At the MACE-MPA-0 (machine-learned potential) level, W2Mn3CoGa2 (I4mm) (remark: doubtful: the cell and its end members may not have kept one structure) shows an energy of mixing from WCo2Ga and WMn2Ga in the P4/mmm structure of 15.65 meV/atom.